RuCo<sub>2</sub>Ag intermetallic (P3m1, trigonal), (11-20) surface, 6.6 Å film | HSE06 hybrid DFT | magnetic moment: 1.37 μB/atom
Sr<sub>2</sub>Ir<sub>2</sub>Sn intermetallic (C2/c, monoclinic), (100) surface, 9.9 Å film | HSE06 hybrid DFT | computed bandgap energy: 0.00 eV
Ba3CaRh8In4 (R-3m) | SevenNet-l3i5 (machine-learned potential) | E<sub>f</sub>: -0.31 eV per atom
TiGaAl intermetallic (I4<sub>1</sub>/amd, tetragonal) | r2SCAN meta-GGA | unit cell dimension a: 3.937 Å | c-axis length: 24.11 Å